First-principles data

Within r2SCAN+U, monoclinic Na5Ni2(CO3)2(PO4)2 [#6] is found to have a Ni 3d orbital occupancy per atom of 8.1, an occupied Ni 3d band center relative to the valence band maximum of -2.86 eV, a C 2p orbital occupancy per atom of 1.4, an occupied C 2p band center relative to the valence band maximum of -6.42 eV, a P 3p orbital occupancy per atom of 1.1 and an occupied P 3p band center relative to the valence band maximum of -5.17 eV.
Within DFT (r2SCAN), trigonal Ba3ScSn2O9 [#164] is found to have a Sn 5p orbital occupancy per atom of 0.9, an E_F-referenced center of mass of the occupied Sn 5p partial DOS of -3.50 eV, an O 2p orbital occupancy per atom of 5.1 and an E_F-referenced center of mass of the occupied O 2p partial DOS of -1.55 eV.
tetragonal Rh2TiIn [#139] was studied in DFT (r2SCAN), where its In 5p orbital occupancy per atom equals 2.3 and its E_F-referenced center of mass of the occupied In 5p partial DOS equals -3.64 eV.
Within r2SCAN+U, monoclinic Y2MnHfO6 [#14] is found to have an Y 4d orbital occupancy per atom of 1.2, an occupied Y 4d band center relative to the valence band maximum of -4.14 eV, a Mn 3d orbital occupancy per atom of 5.2, an occupied Mn 3d band center relative to the valence band maximum of -2.53 eV, a Hf 5d orbital occupancy per atom of 1.7 and an occupied Hf 5d band center relative to the valence band maximum of -4.60 eV.
Within DFT (r2SCAN), orthorhombic ErFe5P3 [#62] is found to have an Er 5d orbital occupancy per atom of 2.5, a Fe 3d orbital occupancy per atom of 6.8, an E_F-referenced center of mass of the occupied Fe 3d partial DOS of -3.03 eV, a P 3p orbital occupancy per atom of 3.9 and an E_F-referenced center of mass of the occupied P 3p partial DOS of -5.20 eV.
Within r2SCAN+rVV10, monoclinic Sr2OSe [#14] is found to have an O 2p orbital occupancy per atom of 5.4, an occupied O 2p band center relative to the valence band maximum of -1.08 eV, a Se 4p orbital occupancy per atom of 5.4 and an occupied Se 4p band center relative to the valence band maximum of -0.96 eV.
orthorhombic Sc2NiRhIn4 [#38] was studied in DFT (r2SCAN), where its Sc 3d orbital occupancy per atom equals 1.7, its E_F-referenced center of mass of the occupied Sc 3d partial DOS equals -1.80 eV, its Ni 3d orbital occupancy per atom equals 8.9, its E_F-referenced center of mass of the occupied Ni 3d partial DOS equals -1.76 eV, its Rh 4d orbital occupancy per atom equals 8.5 and its E_F-referenced center of mass of the occupied Rh 4d partial DOS equals -2.41 eV.
Within DFT (r2SCAN), orthorhombic V2WIr5 [#55] is found to have a V 3d orbital occupancy per atom of 3.8, an E_F-referenced center of mass of the occupied V 3d partial DOS of -2.35 eV, a W 5d orbital occupancy per atom of 4.9, an E_F-referenced center of mass of the occupied W 5d partial DOS of -3.15 eV, an Ir 5d orbital occupancy per atom of 7.9 and an E_F-referenced center of mass of the occupied Ir 5d partial DOS of -3.70 eV.
Within r2SCAN+rVV10, triclinic C17H16N2 [#2] is found to have a C 2p orbital occupancy per atom of 2.8, an occupied C 2p band center relative to the valence band maximum of -4.87 eV, a H 1s orbital occupancy per atom of 0.7, an occupied H 1s band center relative to the valence band maximum of -5.50 eV, a N 2p orbital occupancy per atom of 3.4 and an occupied N 2p band center relative to the valence band maximum of -3.52 eV.
Within DFT (r2SCAN), monoclinic Hf2TiNi4As4 [#6] is found to have an As 4s orbital occupancy per atom of 1.6, an E_F-referenced center of mass of the occupied As 4s partial DOS of -12.36 eV, an As 4p orbital occupancy per atom of 3.8 and an E_F-referenced center of mass of the occupied As 4p partial DOS of -4.57 eV.
monoclinic CsKTe5 [#8] was studied in r2SCAN+rVV10, where its Cs 5p orbital occupancy per atom equals 6.0, its occupied Cs 5p band center relative to the valence band maximum equals -8.68 eV, its K 3p orbital occupancy per atom equals 6.0, its occupied K 3p band center relative to the valence band maximum equals -14.58 eV, its Te 5s orbital occupancy per atom equals 1.9 and its occupied Te 5s band center relative to the valence band maximum equals -11.04 eV.
cubic K2IrBr6 was studied in r2SCAN+rVV10, where its K 3p orbital occupancy per atom equals 6.0, its E_F-referenced center of mass of the occupied K 3p partial DOS equals -12.73 eV, its Ir 5d orbital occupancy per atom equals 7.4, its E_F-referenced center of mass of the occupied Ir 5d partial DOS equals -2.80 eV, its Br 4p orbital occupancy per atom equals 5.4 and its E_F-referenced center of mass of the occupied Br 4p partial DOS equals -2.17 eV.
Within DFT (r2SCAN), hexagonal K4Er(P3O9)2Cl·3H2O [#176] is found to have a P 3p orbital occupancy per atom of 1.2, an occupied P 3p band center relative to the valence band maximum of -5.89 eV, an O 2p orbital occupancy per atom of 5.0, an occupied O 2p band center relative to the valence band maximum of -3.27 eV, a Cl 3p orbital occupancy per atom of 5.8 and an occupied Cl 3p band center relative to the valence band maximum of -0.14 eV.
Within r2SCAN+U, Mg6MnFeO8 [P4/mmm] is found to have a Mn 3d orbital occupancy per atom of 5.2, an occupied Mn 3d band center relative to the valence band maximum of -3.00 eV, a Fe 3d orbital occupancy per atom of 6.2, an occupied Fe 3d band center relative to the valence band maximum of -3.42 eV, an O 2p orbital occupancy per atom of 5.5 and an occupied O 2p band center relative to the valence band maximum of -4.53 eV.
tetragonal Pd12In3Sb [#123] was studied in DFT (r2SCAN), where its Sb 5s orbital occupancy per atom equals 1.6, its E_F-referenced center of mass of the occupied Sb 5s partial DOS equals -9.74 eV, its Sb 5p orbital occupancy per atom equals 3.0 and its E_F-referenced center of mass of the occupied Sb 5p partial DOS equals -4.86 eV.
Within DFT (r2SCAN), orthorhombic CuRhSnS4 [#74] is found to have a Cu 3d orbital occupancy per atom of 9.7, an occupied Cu 3d band center relative to the valence band maximum of -1.75 eV, a Rh 4d orbital occupancy per atom of 7.8, an occupied Rh 4d band center relative to the valence band maximum of -2.72 eV, a Sn 5s orbital occupancy per atom of 1.2 and an occupied Sn 5s band center relative to the valence band maximum of -8.09 eV.
Within r2SCAN+rVV10, Ba2RhIr [R3m] is found to have a Ba 5p orbital occupancy per atom of 6.0, an E_F-referenced center of mass of the occupied Ba 5p partial DOS of -13.72 eV, a Rh 4d orbital occupancy per atom of 8.5, an E_F-referenced center of mass of the occupied Rh 4d partial DOS of -2.48 eV, an Ir 5d orbital occupancy per atom of 8.3 and an E_F-referenced center of mass of the occupied Ir 5d partial DOS of -2.40 eV.
orthorhombic Y3Mg2Au3Zn [#38] was studied in DFT (r2SCAN), where its Y 4d orbital occupancy per atom equals 2.3, its E_F-referenced center of mass of the occupied Y 4d partial DOS equals -2.16 eV, its Au 5d orbital occupancy per atom equals 9.6, its E_F-referenced center of mass of the occupied Au 5d partial DOS equals -5.18 eV, its Zn 3d orbital occupancy per atom equals 10 and its E_F-referenced center of mass of the occupied Zn 3d partial DOS equals -7.28 eV.
La2Pd3AuSb4 [P-4m2] was studied in DFT (r2SCAN), where its La 5d orbital occupancy per atom equals 2.1, its E_F-referenced center of mass of the occupied La 5d partial DOS equals -2.60 eV, its La 4f orbital occupancy per atom equals 0.2, its E_F-referenced center of mass of the occupied La 4f partial DOS equals -1.64 eV, its Pd 4d orbital occupancy per atom equals 9.3 and its E_F-referenced center of mass of the occupied Pd 4d partial DOS equals -3.59 eV.
monoclinic La3Rh3Ga8 [#12] was studied in DFT (r2SCAN), where its La 5d orbital occupancy per atom equals 2.2, its E_F-referenced center of mass of the occupied La 5d partial DOS equals -2.74 eV, its La 4f orbital occupancy per atom equals 0.2, its E_F-referenced center of mass of the occupied La 4f partial DOS equals -1.62 eV, its Rh 4d orbital occupancy per atom equals 8.3 and its E_F-referenced center of mass of the occupied Rh 4d partial DOS equals -2.40 eV.
Within DFT (r2SCAN), orthorhombic YCuP2 [#42] is found to have an Y 4d orbital occupancy per atom of 2.1, a Cu 3d orbital occupancy per atom of 9.7, an E_F-referenced center of mass of the occupied Cu 3d partial DOS of -3.38 eV, a P 3p orbital occupancy per atom of 3.8 and an E_F-referenced center of mass of the occupied P 3p partial DOS of -3.66 eV.
Within r2SCAN+rVV10, triclinic C18H14BrNO2S [#2] is found to have a C 2p orbital occupancy per atom of 2.8, an occupied C 2p band center relative to the valence band maximum of -4.61 eV, a H 1s orbital occupancy per atom of 0.7, an occupied H 1s band center relative to the valence band maximum of -5.29 eV, an O 2p orbital occupancy per atom of 4.5 and an occupied O 2p band center relative to the valence band maximum of -3.88 eV.
monoclinic Na5SnP3 [#14] was studied in DFT (r2SCAN), where its Sn 5s orbital occupancy per atom equals 1.2, its occupied Sn 5s band center relative to the valence band maximum equals -7.85 eV, its Sn 5p orbital occupancy per atom equals 2.4, its P 3p orbital occupancy per atom equals 4.4 and its occupied P 3p band center relative to the valence band maximum equals -1.37 eV.
K2GeSeS2 [P-1] was studied in r2SCAN+rVV10, where its K 3p orbital occupancy per atom equals 6.0, its occupied K 3p band center relative to the valence band maximum equals -12.79 eV, its Ge 4s orbital occupancy per atom equals 1.2, its occupied Ge 4s band center relative to the valence band maximum equals -9.45 eV, its Ge 4p orbital occupancy per atom equals 2.2 and its Se 4p orbital occupancy per atom equals 4.9.